Simulation summary

| crystal | symmetry | system | theory | remark | formation energy [eV] |
|---|---|---|---|---|---|
| MnRh₄AuGa₂ | P4/mmm | neutral Mn vacancy (V_Mn), 32-site supercell, all Δμ = 0 relative to the elemental phases | GGA-PBEsol | - | 2.23 |
| L21 CrCo₂Ge | - | neutral Ge vacancy (V_Ge), 32-site supercell, all Δμ = 0 relative to the elemental phases | MACE-MPA-0 (machine-learned potential) | - | 2.76 |
| Pb7SSe4Te2 | I4mm | neutral Pb vacancy (site 3 of 7), 28-atom cell, from the pure elements | GAM | doubtful: it includes the strain energy of another functional's geometry | 0.88 |
| Hf₃TiVN₅ | R3m | neutral vanadium vacancy (Vac_V), 40-site supercell, all Δμ = 0 relative to the elemental phases | r²SCAN | - | 1.11 |
| ScPd5In2 | I4/mmm | neutral Sc-on-In antisite, 32-atom cell, from the pure elements | MACE-MPA-0 (machine-learned potential) | - | -1.16 |
| LaNb₂Al₄ | I4/mmm | neutral La on the Nb site (La_Nb), 28-site supercell, all Δμ = 0 relative to the elemental phases | TM | doubtful: it includes the strain energy of another functional's geometry | 1.01 |
| InGaAl₂P₄ | I-4 | neutral P vacancy (V_P), 32-site supercell, all Δμ = 0 relative to the elemental phases | r²SCAN+D3(BJ) | - | 3.80 |
| Hf₃Ru₄Fe | P4/mmm | neutral Ru on the Hf site (Ru_Hf) (8-fold site), 32-site supercell, all Δμ = 0 relative to the elemental phases | r²SCAN | - | 3.30 |
| V3C2 | R-3c | neutral H interstitial, 40-atom cell, V-rich | rVV10 | doubtful: it includes the strain energy of another functional's geometry | -0.04 |
| In8P3As5 | R3m | neutral In vacancy (site 5 of 8), 48-atom cell, from the pure elements | SevenNet-l3i5 (machine-learned potential) | - | 2.41 |
| MgRh2Si | Cmcm | neutral Rh vacancy, 24-atom cell, from the pure elements | r²SCAN+SOC | - | 1.92 |
| Be4CdZn3Te8 | P3m1 | neutral Be vacancy (site 1 of 4), 48-atom cell, from the pure elements | r²SCAN+rVV10 | - | 2.09 |
| FeIn₂S₄ | I-42m | neutral interstitial S (Sᵢ), 35-site supercell, all Δμ = 0 relative to the elemental phases | r²SCAN+rVV10 | doubtful: it includes the strain energy of another functional's geometry | 1.45 |
| Al₆AsSb₅ | Pmm2 | neutral As on the Al site (As_Al) (site 4 of 4), 48-site supercell, all Δμ = 0 relative to the elemental phases | HSE | doubtful: it includes the strain energy of another functional's geometry | 1.82 |
| Ti₄InGeC₂ | P-6m2 | neutral Ti vacancy (V_Ti) (site 1 of 2), 32-site supercell, all Δμ = 0 relative to the elemental phases | HSE | doubtful: it includes the strain energy of another functional's geometry | 4.84 |
| CsH | P6₃/mmc | neutral Cs vacancy (V_Cs), in the cesium-rich limit, using a cell of 36 atoms | SCAN | doubtful: it includes the strain energy of another functional's geometry | 3.02 |
| TaNbSn | I4mm | neutral Nb vacancy (V_Nb), 27-site supercell, all Δμ = 0 relative to the elemental phases | r²SCAN | - | 2.47 |
| Ca3In4Ge2 | P31m | neutral Ge interstitial, 27-atom cell, from the pure elements | DFT-LDA | doubtful: it includes the strain energy of another functional's geometry | 1.31 |
| Ti₂PtNiGe₂ | Pm | neutral Pt vacancy (V_Pt) (site 2 of 4), 48-site supercell, all Δμ = 0 relative to the elemental phases | r²SCAN+rVV10 | - | 2.93 |
| MgNi6Ga8 | R-3 | neutral Ni-on-Ga antisite (11-fold site), 30-atom cell, from the pure elements | GGA-PBEsol | - | 1.18 |
| Ti₅Ta₅W₂ | C2/m | neutral Ti on the Ta site (Ti_Ta) (site 1 of 3), 36-site supercell, all Δμ = 0 relative to the elemental phases | r²SCAN+SOC | doubtful: it includes the strain energy of another functional's geometry | 0.25 |
| SiGe | P4₁22 | neutral Si on the Ge site (Si_Ge), in the silicon-rich limit, using a cell of 64 atoms | GGA-PBEsol | - | 0.02 |
| Ca₆YSe₈ | Fm-3m | neutral Se vacancy (V_Se) (6-fold site), 30-site supercell, all Δμ = 0 relative to the elemental phases | r²SCAN | - | 1.75 |
| NbPd₄ | I4/m | neutral Nb vacancy (V_Nb), in the niobium-rich limit, using a cell of 40 atoms | MACE-MPA-0 (machine-learned potential) | - | 2.96 |
| PBr₅ | Pbcm | neutral P vacancy (V_P), in the bromine-rich limit, using a cell of 48 atoms | TM | doubtful: it includes the strain energy of another functional's geometry | -0.36 |
| Tl₂PdCuF₆ | I4/mmm | neutral interstitial F (Fᵢ), 30-site supercell, all Δμ = 0 relative to the elemental phases | WC | doubtful: it includes the strain energy of another functional's geometry | -0.16 |
| CaAg₂ZnF₈ | C2/m | neutral Cu in an interstitial position (Cuᵢ), 24-site supercell, all Δμ = 0 relative to the elemental phases | MACE-MPA-0 (machine-learned potential) | - | -1.24 |
| Sn3Ge9Si2 | P1 | neutral Sn-on-Ge antisite (site 5 of 9), 28-atom cell, from the pure elements | PET-OMat-S (machine-learned potential) | - | 0.20 |
| SrAu₃Ag₂ | P6/mmm | neutral Au vacancy (V_Au), 36-site supercell, all Δμ = 0 relative to the elemental phases | SOGGA | doubtful | 1.25 |
| Pb₆SSe₂Te₃ | P3m1 | neutral Pb vacancy (V_Pb) (site 4 of 6), 36-site supercell, all Δμ = 0 relative to the elemental phases | HSE | doubtful: it includes the strain energy of another functional's geometry | 2.40 |
| Y₂CuSe | R-3m | neutral Cu on the Y site (Cu_Y), 28-site supercell, all Δμ = 0 relative to the elemental phases | HSE | doubtful: it includes the strain energy of another functional's geometry | 2.15 |
| TiHf2NbO8 | Cmmm | neutral O vacancy (next to 2 Hf and 1 Ti), 24-atom cell, from the pure elements | r²SCAN+D3(BJ) | doubtful: it includes the strain energy of another functional's geometry | 7.21 |